Within N12, cadmium hafnium titanium oxide (Cd2HfTiO6) [R3] (+3% uniaxial deformation along [0001], cell otherwise fixed) is found to have an energy relative to the unstrained cell of 5.949 meV/atom and a uniaxial stress, positive in tension of 5.581 GPa.
Within MEAM (force field), MnFe3Co3 intermetallic [Fmm2] (+2.4% uniaxial deformation along [010], cell otherwise fixed) is found to have an energy relative to the unstrained cell of 6.122 meV/atom and a uniaxial stress, positive in tension of 6.916 GPa.